Calculated properties

crystal, symmetry, case, theory, remark, ionization potential (IP) [eV], expt.
ordered GaTe0.25S0.75, -, nanosheet, vdW-DF-cx, doubtful, 5.60, -
HfZrSnSe6, P312, "sheet, 1 layer", PBE, -, 5.73, -
antifluorite potassium sulphide, -, "(111) surface plane, 12.9-Å-thick slab", PW91, -, 3.26, -
molybdenum ditelluride (MoTe2), -, nanosheet, MS2, -, 5.01, -
ordered AlSe0.5S0.5, -, nanosheet, HSEsol, -, 6.59, -
ordered Sc0.5In0.5N, #123, "(110) surface plane, 9.1-Å-thick slab", HSE06, -, 4.27, -
4H-carbon, -, "(0001) surface plane, 4.1 Å layer with hydrogen surface passivation", PW91, -, 4.13, -
ordered WS1.25Se0.75, #8, "nanosheet, 1-layer slab", PBE+D3(BJ), doubtful, 5.15, -
ordered Cd0.5Zn0.5Se, #8, "(010) surface plane, 4.1-Å-thick slab", HSE06, -, 6.54, -
PbSb2O6-type CaSb2O6, P-31m, "(11-20) surface, 10.6 Å film", r2SCAN+D4, -, 7.49, -
BiSbS3, #12, "nanosheet, 2-layer-thick film", HSE06@PBE, -, 6.17, -
orthorhombic lanthanum scandate, #62, "(001) surface plane, 5.6-Å-thick slab", PBEsol, -, 5.61, -
In3PAsSb, P3m1, "(11-20) surface, 8.7 Å film", PBEsol, -, 4.87, -
ordered In0.5Ga0.25Al0.25As, #8, "(010) surface plane, 6.2-Å-thick slab", PBEsol, -, 5.06, -
ordered InSe0.5S0.5, #164, "nanosheet, 3-layer-thick film", PBE+D3, doubtful, 5.84, -
NaKTe, #62, "(001) surface plane, 4.6-Å-thick slab", HSE06@PBE, -, 3.67, -
Mg2SnSiN4, I-4, "(100) surface, 9.4 Å film", PBEsol, -, 5.21, -
cadmium(II) bromide (CdBr2), -, "V_Br^{0} center in a sheet, calculated in a cell of 36 atoms", PBE, -, 4.69, -
ordered Ge0.5Si0.5C, #160, "(11-20) surface plane, 6.3 Å layer with hydrogen surface passivation", PBEsol, -, 4.86, -
Zn2Te3O8, C2/c, "(001) surface, 17.3 Å film", HSE06@PBE, -, 7.03, -
MgZn4O5, I-4, "(100) surface, 14.4 Å film", PBEsol, -, 5.98, -
1T-hafnium disulphide, #164, "nanosheet, 3-layer-thick film", PBEsol, -, 6.39, -
wurtzite aluminum arsenide, #186, "(10-10) surface plane, 7.0-Å-thick slab", HSE06@PBE, -, 5.82, AlAs (F-43m): ionisation energy 6 eV
ordered Sc0.25In0.5Al0.25N, #8, "(010) surface plane, 6.8-Å-thick slab", PBE, -, 4.93, -